DFT (PBEsol) gives Cd8Ge [I4/mmm] a lowest optical phonon at the zone centre (negative if imaginary) of 44.71 cm⁻¹.

PET-OMat-S (machine-learned potential) gives Mo7Cu [I4/mmm] a lowest optical phonon at the zone centre (negative if imaginary) of 99.34 cm⁻¹.

SevenNet-l3i5 (machine-learned potential) gives Pd2CuSn [P4/mmm] (at 2 GPa) a lowest optical phonon at the zone centre (negative if imaginary) of 77.93 cm⁻¹.

DFT (PBEsol) gives Sr6TaO8 [Fm-3m] a lowest optical phonon at the zone centre (negative if imaginary) of 77.16 cm⁻¹.

PET-OMat-S (machine-learned potential) predicts that Sc3Ag2 [I4/mmm] has a lowest optical phonon at the zone centre (negative if imaginary) of 94.56 cm⁻¹.

SevenNet-0 (machine-learned potential) gives CaB4O7 [Cmcm] a lowest optical phonon at the zone centre (negative if imaginary) of 180.9 cm⁻¹.

PET-OMat-S (machine-learned potential) gives Rb2Au2HfTe4 [C2/m] a lowest optical phonon at the zone centre (negative if imaginary) of -30.81 cm⁻¹.

HSE06 hybrid DFT gives Nb2In [I4/mmm] a lowest optical phonon at the zone centre (negative if imaginary) of 152.2 cm⁻¹.